Compound; Case; Method; Remark; Result
electron-induced loss of a singly charged iodine cation from gas-phase GeBrI2 leaving neutral GeBrI and 2 free electrons; -; B2GP-PLYP-D3(BJ)//ωB97X-D3(BJ); not checked against measurements; thermochemical threshold energy at 0 K 11.30 eV
amorphous In-Zn-O with In:Zn = 5:1; "Zn atom (bonded to 4 O; 2.02 Å from the defect) at an O vacancy (charge +2; the missing O was bonded to 2 In and 1 Zn; nearest metals In at 1.9 Å, Zn at 2.0 Å, In at 2.2 Å, In at 3.0 Å and In at 3.2 Å)"; r²SCAN; "such values missed their lab check; a learned potential made the glass; the structure isn't a minimum in HSE06"; "quadrupole coupling C_Q of ⁶⁷Zn -24.9 MHz; field-gradient asymmetry η 0.84"